First-principles data

When GeAs2O7 (P-1) is calculated with r2SCAN+rVV10, averaged at 300 K, the average effective mass of holes is 6.31 m_e.